According to hybrid DFT (HSE06), MgZn3Se2Te2 [P3m1, no. 156] has a computed smallest direct gap of 1.438 eV.